## MoOCl2 (C2/m)
revPBE results
remark: it relaxed far from the starting structure
m_spin(Mo): 0.00 Bohr magnetons